At the DFT (r2SCAN) level, Li$_2$PtP (R3m) shows a mean Bader charge (Li) of 0.86 e, a mean Bader charge (Pt) of -1.13 e and a mean Bader charge (P) of -0.60 e. According to DFT (r2SCAN), Li3Bi2NpSe6 (C2/m) has a mean Bader charge (Li) of 0.91 e, a mean Bader charge (Bi) of 1.16 e, a mean Bader charge (Np) of 1.80 e and a mean Bader charge (Se) of -1.14 e. At the r2SCAN+rVV10 level, Np$_3$Te$_4$ (I-43d) shows a mean Bader charge (Np) of 1.53 e and a mean Bader charge (Te) of -1.15 e. According to DFT (r2SCAN), LuCrOS$_2$ (C2/m) has a mean Bader charge (Lu) of 2.12 e, a mean Bader charge (Cr) of 1.48 e, a mean Bader charge (O) of -1.36 e and a mean Bader charge (S) of -1.11 e. According to r2SCAN+rVV10, SrV$_2$O$_2$F$_8$ (C2/m) has a mean Bader charge (Sr) of 1.78 e, a mean Bader charge (V) of 2.44 e, a mean Bader charge (O) of -0.63 e and a mean Bader charge (F) of -0.67 e. According to DFT (r2SCAN), TaNiAl (Amm2) has a mean Bader charge (Ta) of 0.57 e, a mean Bader charge (Ni) of -1.62 e and a mean Bader charge (Al) of 1.06 e. At the r2SCAN+U level, Bi$_2$NiO$_6$ (Pnnm) shows a mean Bader charge (Bi) of 2.58 e, a mean Bader charge (Ni) of 1.39 e and a mean Bader charge (O) of -1.09 e. At the DFT (r2SCAN) level, MnRu3 (Imm2) shows a mean Bader charge (Mn) of 0.66 e and a mean Bader charge (Ru) of -0.22 e. At the DFT (r2SCAN) level, MgS (R3m) shows a mean Bader charge (Mg) of 1.68 e and a mean Bader charge (S) of -1.68 e. At the r2SCAN+rVV10 level, TaIrS$_4$ (Pmn2$_1$) shows a mean Bader charge (Ir) of 0.45 e, a mean Bader charge (Ta) of 2.11 e and a mean Bader charge (S) of -0.64 e. According to r2SCAN+U+rVV10, Sr$_2$MnBr$_6$ (P2$_1$/c) has a mean Bader charge (Sr) of 1.61 e, a mean Bader charge (Mn) of 1.34 e and a mean Bader charge (Br) of -0.76 e. At the DFT (r2SCAN) level, LaRhSi$_2$ (Cmcm) shows a mean Bader charge (La) of 1.54 e, a mean Bader charge (Rh) of -1.35 e and a mean Bader charge (Si) of -0.09 e. At the DFT (r2SCAN) level, Zr$_2$IrCu (Fm-3m) shows a mean Bader charge (Zr) of 1.57 e, a mean Bader charge (Ir) of -2.37 e and a mean Bader charge (Cu) of -0.77 e. At the DFT (r2SCAN) level, Mn2NiSi (I-4m2) shows a mean Bader charge (Mn) of 0.43 e, a mean Bader charge (Ni) of -0.42 e and a mean Bader charge (Si) of -0.43 e. According to r2SCAN+rVV10, Ba$_4$Fe$_2$S$_4$I$_5$ (I4/m) has a mean Bader charge (Ba) of 1.52 e, a mean Bader charge (Fe) of 0.98 e, a mean Bader charge (S) of -1.07 e and a mean Bader charge (I) of -0.75 e. At the r2SCAN+U level, SnWF5 (C2/c) shows a mean Bader charge (Sn) of 1.66 e, a mean Bader charge (W) of 2.24 e and a mean Bader charge (F) of -0.78 e. At the DFT (r2SCAN) level, La3Ir4Ga7 (C2/m) shows a mean Bader charge (La) of 1.53 e, a mean Bader charge (Ir) of -1.46 e and a mean Bader charge (Ga) of 0.18 e. At the r2SCAN+rVV10 level, CaBi$_2$Cu$_2$O$_4$Se$_2$ (I4/mmm) shows a mean Bader charge (Ca) of 1.62 e, a mean Bader charge (Bi) of 1.83 e, a mean Bader charge (Cu) of 0.44 e, a mean Bader charge (O) of -1.23 e and a mean Bader charge (Se) of -0.61 e. According to DFT (r2SCAN), Sr$_3$Ge$_2$Si$_2$ (Immm) has a mean Bader charge (Sr) of 1.30 e, a mean Bader charge (Ge) of -1.23 e and a mean Bader charge (Si) of -0.72 e. According to DFT (r2SCAN), La5InAl2 (I4/mcm) has a mean Bader charge (La) of 0.98 e, a mean Bader charge (In) of -1.91 e and a mean Bader charge (Al) of -1.49 e. According to r2SCAN+rVV10, C36H22F10 (P-1) has a mean Bader charge (C) of 0.15 e, a mean Bader charge (H) of 0.05 e and a mean Bader charge (F) of -0.67 e. At the DFT (r2SCAN) level, SrPd$_2$Bi (Pna2$_1$) shows a mean Bader charge (Sr) of 1.40 e, a mean Bader charge (Pd) of -0.64 e and a mean Bader charge (Bi) of -0.13 e. According to DFT (r2SCAN), Y2NiPd (Pmc21) has a mean Bader charge (Y) of 1.57 e, a mean Bader charge (Ni) of -1.43 e and a mean Bader charge (Pd) of -1.71 e. According to r2SCAN+rVV10, C$_{12}$H$_{10}$MgO$_5$S (C2/c) has a mean Bader charge (Mg) of 1.77 e, a mean Bader charge (H) of 0.18 e, a mean Bader charge (C) of 0.06 e, a mean Bader charge (O) of -1.39 e and a mean Bader charge (S) of 2.61 e. According to DFT (r2SCAN), Ba$_4$EuPd$_3$O$_{12}$ (C2/m) has a mean Bader charge (Ba) of 1.62 e, a mean Bader charge (Eu) of 2.08 e, a mean Bader charge (Pd) of 1.46 e and a mean Bader charge (O) of -1.08 e. At the DFT (r2SCAN) level, Ta$_5$Nb$_4$Pd (P4/mmm) shows a mean Bader charge (Ta) of 0.15 e, a mean Bader charge (Nb) of 0.12 e and a mean Bader charge (Pd) of -1.22 e. According to DFT (r2SCAN), Hf$_2$ZrFe$_4$Si$_4$ (Immm) has a mean Bader charge (Hf) of 1.56 e, a mean Bader charge (Zr) of 1.60 e, a mean Bader charge (Fe) of -0.21 e and a mean Bader charge (Si) of -0.97 e. According to r2SCAN+rVV10, SrLaCuSe$_3$ (Cmcm) has a mean Bader charge (Sr) of 1.53 e, a mean Bader charge (La) of 1.81 e, a mean Bader charge (Cu) of 0.27 e and a mean Bader charge (Se) of -1.20 e. At the DFT (r2SCAN) level, CaCrCoP$_2$ (I-4m2) shows a mean Bader charge (Ca) of 1.44 e, a mean Bader charge (Cr) of 0.83 e, a mean Bader charge (Co) of 0.02 e and a mean Bader charge (P) of -1.15 e. According to r2SCAN+rVV10, C$_9$H$_{10}$N$_2$S$_2$ (P-1) has a mean Bader charge (C) of 0.04 e, a mean Bader charge (H) of 0.10 e, a mean Bader charge (N) of -0.83 e and a mean Bader charge (S) of 0.11 e. At the DFT (r2SCAN) level, Y$_2$As$_4$O$_9$ (P-1) shows a mean Bader charge (Y) of 2.32 e, a mean Bader charge (As) of 1.77 e and a mean Bader charge (O) of -1.30 e. At the DFT (r2SCAN) level, Y$_2$CoGe$_4$ (Amm2) shows a mean Bader charge (Y) of 1.67 e, a mean Bader charge (Co) of -0.55 e and a mean Bader charge (Ge) of -0.70 e.